Simulation summary

r2SCAN gives B5C36N5 [P1] a formation energy from the elements of -0.25 eV/atom.
r2SCAN predicts that ZrPdB [Pnma] has a formation energy from the elements of -0.61 eV/atom.